* disodium cyanamide (Na2CN2) in C2/m, +1% biaxial strain in the (001) plane: r²SCAN average electron effective mass 0.71 m₀
* PbCrF4 in C2/m: HSE06 average electron effective mass 0.55 m₀
* 1T-platinum disulfide in P-3m1, +3% biaxial strain in the (10-10) plane, other dimensions held: rVV10 average electron effective mass 0.28 m₀
* Mg2SiS4 in P-3m1: SCAN+rVV10 average electron effective mass 0.33 m₀
* delta-gallium selenide in P6_3mc, +3.6% shear strain between [11-20] and [0001]: r²SCAN+D3(BJ) average electron effective mass 0.14 m₀ [measured: unstrained GaSe (phase not stated): electron mass 1.6 m_e (along c)]
* LiSc2BiO6 in R3, -0.75% biaxial strain in the (0001) plane: r²SCAN+rVV10+SOC average electron effective mass 0.77 m₀
* YGaI2Cl2 in P-1: r²SCAN+rVV10 (remark: doubtful) average electron effective mass 1.37 m₀
* Rb2TeSeS4 in P1, +2.4% uniaxial strain along [001]: r²SCAN (remark: doubtful) average electron effective mass 0.78 m₀
* In3GaSe3S in R3m, +1.2% shear strain between [11-20] and [0001]: LDA average electron effective mass 0.08 m₀
* GeClF3 in Cmc21, at 3 GPa: r²SCAN average electron effective mass 0.60 m₀
* C23H6F10O2S2 in P-1, at 2 GPa: rVV10 average electron effective mass 5.04 m₀
* LiAg2PCl6 in R3: PBEsol (remark: doubtful) average electron effective mass 1.65 m₀